Calculated properties

* MgCd₂ZnTe₄ [I-4]: PET-OMAD-S+D3(BJ) (machine-learned potential) mean atomic volume 31.1 Å^3/atom